First-principles data

With PBEsol+DMFT, we obtain for V₂Pd₅ (C2/c) a largest lasting moment of a d shell in the paramagnet of 1.123 μB, a largest instantaneous moment of a d shell of 2.239 μB and a mass enhancement of the quasiparticles of 1.858. Calculations on Ti₆CrGa₅ (Immm) with PBEsol+DMFT yield a largest lasting moment of a d shell in the paramagnet of 0.316 μB, a largest instantaneous moment of a d shell of 1.970 μB and a mass enhancement of the quasiparticles of 1.241.